Crystal  Space group  System  Method  Remark  Result
TeSe2  R-3m  -  r²SCAN+SOC  The undoped crystal's own electrons and holes change the coefficient by 10 μV/K or more up to 10¹⁹ per cm³ at 300 K, up to 10²⁰ at 600 K and up to 10²⁰ at 900 K, and the second set's often at heavier doping and lower temperature too. Those values, of which some even have their sign reversed, hang on the gap, and on giving electrons and holes the same relaxation time. r2SCAN usually makes a gap too narrow. HSE06 gives these bands a gap of 0.25 eV  intrinsic Seebeck coefficient along the a axis at 300 K -119 μV K⁻¹; intrinsic Seebeck coefficient along the a axis at 600 K -35 μV K⁻¹; intrinsic Seebeck coefficient along the a axis at 900 K -24 μV K⁻¹; Seebeck coefficient along c at zero doping and T = 300 K -40 μV K⁻¹; Seebeck coefficient along c at zero doping and T = 600 K 47 μV K⁻¹; Seebeck coefficient along c at zero doping and T = 900 K 93 μV K⁻¹
Ge5Si11  P1  -  DFT-r2SCAN  signs depend on the cell's orientation  electro-optical coefficient r32 0.01 pm/V; electro-optical coefficient r62 0.01 pm/V; electro-optical coefficient r43 0.01 pm/V; electro-optical coefficient r21 0.01 pm/V; electro-optical coefficient r23 -0.01 pm/V; electro-optical coefficient r63 0.00 pm/V
Sr3Ga2As4  C2/c  at a temperature of 600 K  r²SCAN+rVV10  -  lattice thermal conductivity (κ_l) along [100] 0.97 W m⁻¹ K⁻¹; lattice thermal conductivity κ_l in the b direction 1.1 W m⁻¹ K⁻¹; lattice part of the thermal conductivity along c 0.85 W m⁻¹ K⁻¹
LuTaO4  I41/a  -  DFT-r2SCAN  -  highest polar LO phonon frequency 807 1/cm
CrSnO4  P21/c  -  r²SCAN+U  -  avg. on-site spring constant k of Cr 356 N/m; avg. on-site spring constant k of Sn 398 N/m; avg. on-site spring constant k of O 231 N/m
SrS3  P-421m  hole-type charge carriers  HSE06+SOC  -  Seebeck coefficient at 600 K and a carrier concentration of 1e+18 cm⁻³ 799 μV K⁻¹; Seebeck coefficient at 600 K and a carrier concentration of 1e+19 cm⁻³ 601 μV K⁻¹; Seebeck coefficient at 600 K and a carrier concentration of 1e+20 cm⁻³ 403 μV K⁻¹; Seebeck coefficient at 600 K and a carrier concentration of 1e+21 cm⁻³ 210 μV K⁻¹
AlAs3O9  Cc  -  DFT-r2SCAN  signs depend on the cell's orientation  bare electronic contribution to r11 0.59 pm/V; bare electronic contribution to r42 0.65 pm/V; bare electronic contribution to r23 0.64 pm/V; bare electronic contribution to r13 -0.27 pm/V; bare electronic contribution to r33 -0.29 pm/V; bare electronic contribution to r31 -0.25 pm/V
Au3SbS3  R3c  -  r²SCAN+SOC  -  intrinsic carrier concentration at 900 K 2.4e+16 cm^-3
K2EuF6  Immm  -  DFT-r2SCAN  -  rms displacement of F along the a axis at 298 K 0.123 Å; u_rms(F) along b at 298 K 0.122 Å; u_rms,∥c(F, 298 K) 0.128 Å
KBiP2Se6  P21  -  r²SCAN and r²SCAN+rVV10  signs depend on the cell's orientation  lattice contribution to the linear electro-optic coefficient r22 -23.1 pm/V; lattice contribution to the linear electro-optic coefficient r12 -7.57 pm/V; lattice contribution to the linear electro-optic coefficient r61 -6.72 pm/V; lattice contribution to the linear electro-optic coefficient r52 6.00 pm/V; lattice contribution to the linear electro-optic coefficient r41 2.09 pm/V; lattice contribution to the linear electro-optic coefficient r43 0.21 pm/V
Sc4GeTe4  C2/m  at a temperature of 300 K  r²SCAN+rVV10  -  frequency at which the normalised accumulated lattice thermal conductivity for 100 nm crystallites reaches 50% 60 1/cm; frequency at which the normalised accumulated lattice thermal conductivity for 100 nm crystallites reaches 90% 128 1/cm
Cr3Sn2Se8  C2/m  -  DFT-r2SCAN  -  average phonon frequency of the Cr atoms 209 1/cm; average phonon frequency of the Sn atoms 114 1/cm; average phonon frequency of the Se atoms 139 1/cm
Ba4Ti3O10  Fmm2  at 300 K  DFT-r2SCAN  -  ω at 50% κ_ph accumulation 54 1/cm; ω at 90% κ_ph accumulation 276 1/cm
C3H12Li2N6O7S  C2/c  -  r²SCAN+rVV10  without LO-TO splitting  highest-frequency Γ mode without LO–TO splitting 3597 1/cm
Cu2InF6  Pnnm  -  DFT-r2SCAN  -  rms displacement of Cu along the a axis at 298 K 0.136 Å; u_rms(Cu) along b at 298 K 0.119 Å; u_rms,∥c(Cu, 298 K) 0.098 Å; rms displacement of In along the a axis at 298 K 0.124 Å; u_rms(In) along b at 298 K 0.098 Å; u_rms,∥c(In, 298 K) 0.098 Å
GaAlCl4  Pnna  -  r²SCAN+rVV10  -  phonon cut-off frequency ν_max 530 1/cm; highest LO phonon frequency at Γ 530 1/cm; ⟨ω_ph⟩ 176 1/cm; Debye temperature from the mean phonon frequency 339 K; maximum phonon gap 142 1/cm; zero-point energy (ZPE) 32.8 meV atom⁻¹
Ruddlesden-Popper Ba2SnO4  -  at a temperature of 600 K  DFT-r2SCAN  -  size of cubic forces relative to harmonic forces in per cent for classical thermal motion 23; percentage of the inverse lifetime of heat-carrying phonons due to four-phonon collisions 15; percentage contribution of tunneling to thermal conductivity 11
Ba6Te5Se  C2/m  -  r²SCAN+rVV10  -  c_V(298 K) 0.191 J/g·K
CmCl3  P63/m  -  DFT-r2SCAN  -  root-mean-square displacement of Cm atoms along the c axis at 298 K 0.087 Å; Cm rms vibrational amplitude normal to the c-axis at 298 K 0.101 Å; u_rms,∥c(Cl, 298 K) 0.106 Å; 298 K rms displacement ⟨u_⊥c²⟩^(1/2) of chlorine atoms 0.109 Å
PdZrF6  R-3  -  DFT-HSE06  -  ε_∞ 2.39; optical refractive index 1.55; birefringence Δn 0.030; optical reflectivity at photon energies below E_g 0.046; high-frequency polarizability α_∞ 9.31 Å³ per formula unit
La2InO2  I4/mmm  -  DFT-r2SCAN  -  enthalpy of formation -2.66 eV per atom
Pb4Fe3O8Cl  P4/mmm  -  r²SCAN+U  -  enthalpy of formation -1.50 eV per atom
SrY2O4  Pnma  -  DFT-r2SCAN  -  electron Fröhlich parameter α_e 2.82; polaron binding energy E_pol (electron) 185 meV; e⁻ polaron eff. mass 1.5 mₑ; average ħω_LO 63 meV
CaAgBiF6  P42nm  -  DFT-r2SCAN  -  n (E ⊥ c) 1.573; n_c 1.626